CsAgDyCl5 (#15); r2SCAN+rVV10 shifted to the HSE06 gap; refractive index at 589 nm (at 28° from a) 1.72; refractive index at 589 nm (at 44° from c) 1.76; refractive index at 589 nm (along b) 1.76
Ra2HgF8 (Immm); DFT (r2SCAN); states at Fermi level with spin-orbit coupling 0.59 per eV per atom
RhPtSn2 (#164); DFT (r2SCAN); field gradient Vzz (Rh) -9.01 ×10²¹ V/m²; field gradient's asymmetry (Rh) 0.00; field gradient Vzz (Sn) 7.65 ×10²¹ V/m²; field gradient's asymmetry (Sn) 0.00
La2PdZn3 (#69); DFT (r2SCAN); interband ε2 (0.5 eV) 98; interband ε2 (0.75 eV) 58; interband ε2 (1 eV) 41; interband ε2 (1.25 eV) 32; interband ε2 (1.5 eV) 21; interband ε2 (2 eV) 9.9
ordered SrTe0.5Se2.5 (#18); r2SCAN+rVV10; electrons per atom (filled shells, Te 5s) 1.9; band centre from the valence band top (filled shells, Te 5s) -11.72 eV; electrons per atom (filled shells, Te 5p) 3.2; electrons per atom (filled shells, Se 4p) 4.8; band centre from the valence band top (filled shells, Se 4p) -2.21 eV
Cs2BaNpSe4 (#10); r2SCAN+rVV10; nearest neighbours (Np–Se) 2.80 Å; nearest neighbours (Ba–Se) 3.21 Å; nearest neighbours (Cs–Se) 3.52 Å
Sr6S5 (#12); r2SCAN+rVV10; energy above hull 41 meV/atom; cohesive energy 4.68 eV/atom; density 3.49 g/cm³
Li2(OH)Cl (#62); DFT (r2SCAN); distance to the next valence band 0.00 eV
C11H9NO4 (#4); r2SCAN+rVV10; elastic constant (C46) 2.4 GPa
BaSrLaWO6 (#2); r2SCAN+U; magnetisation 0.075 T
Ta5Nb4Pd2 (#12); DFT (r2SCAN); calculated band gap with spin-orbit coupling 0.00 eV
VNi5Zn2 (#139); DFT (r2SCAN); magnetic moment 0.00 μB per atom
Ni6SnTeSe (#107); hybrid DFT (HSE06); calculated band gap 0.00 eV
Ta2CoAu (#99); DFT (r2SCAN); shear modulus 74.9 GPa; Young's modulus 201 GPa; Poisson ratio 0.35; density 16.1 g/cm³; hydrostatic bulk modulus 217 GPa; universal anisotropy index 2.0
V2CrRu3 (Cmmm); DFT (r2SCAN); volume 13.4 Å³ per atom
CaTeO3 (#4); DFT (r2SCAN); electron effective mass 2.20 electron masses
CuMnWO6 (#102); r2SCAN+U; mean Bader charge (Cu) 1.33 e; mean Bader charge (Mn) 2.06 e; mean Bader charge (W) 3.21 e; mean Bader charge (O) -1.10 e
C15H13Cl4N3Zn (#44); r2SCAN+rVV10; mean Bader basin volume (N) 13.0 Å³; mean Bader basin volume (H) 5.5 Å³; mean Bader basin volume (Zn) 12.2 Å³; mean Bader basin volume (C) 11.1 Å³; mean Bader basin volume (Cl) 32.9 Å³
Ni12Sn3As (#123); DFT (r2SCAN); resistivity times mean free path along worst axis 55.3 ×10⁻¹⁶ Ω m²
AuScTe2 (#113); r2SCAN+rVV10; mean Bader charge (Au) -0.40 e; mean Bader charge (Sc) 1.67 e; mean Bader charge (Te) -0.63 e
Zr3Ir2 (P-3m1); DFT (r2SCAN); permittivity at 633 nm (ε1) 2.5; permittivity at 633 nm (ε2) 17
PmH2Br (#164); r2SCAN+rVV10; electron density of states mass 2.0 m_e; effective density of conduction states at 300 K 7.3e+19 per cm³; distance to the next conduction band 0.40 eV; hole mass 0.28 m_e; hole density of states mass 0.71 m_e; effective density of valence states at 300 K 1.5e+19 per cm³
SrPd2In5 (#71); DFT (r2SCAN); field gradient Vzz (Sr) 5.03 ×10²¹ V/m²; field gradient's asymmetry (Sr) 0.11; quadrupole coupling size (Sr) 37.1 MHz; highest NQR line (Sr) 6.18 MHz
FrTiCl3 (#12); r2SCAN+U+rVV10; electron mass (along b) 7.7 m_e; electron mass (along c) 16 m_e